Simulation summary

crystal; case; method; remark; result
reduced-density amorphous InGaZnO4 (ρ = 5.53 g cm⁻³); "Zn atom (with a share of the trapped electrons; neighbours O at 2.01, 2.05 and 2.14 Å; nearest metal Ga at 2.42 Å; 3.24 Å from the defect) at interstitial H (charge -1; as a hydroxyl; nearest metals Zn at 2.4 Å, Zn at 2.6 Å, In at 2.8 Å, Zn at 3.2 Å and In at 3.3 Å)"; DFT (r2SCAN); "such values missed their lab check; a learned potential made the glass; metals trap two of the electrons, and in HSE06 such forms are almost never as stable as charge +1; the sign means little, as η is near 1"; "quadrupole coupling C_Q of ⁶⁷Zn -26.7 MHz; field-gradient asymmetry η 0.92"
a-SiO2 with 4.1 surface OH sites per nm²; gain peak (mostly the O-H stretch of OH bonded to Si) in the infrared difference spectrum (after less before, reacting groups only, field normal to the surface, 20 cm-1 line width) of the step O-H* + (O)2HfCl2* → (O)3HfCl* + HCl (earlier: HfCl4 binds at O-H and loses Cl as HCl, then the grafted group loses Cl as HCl to another O-H), 1.5 nm² cell; r²SCAN+rVV10; "not checked against measurements; one small patch, and a learned potential made the glass; the product may have lower forms"; infrared intensity gained (per cell, as that of one line of the same height) 45 km/mol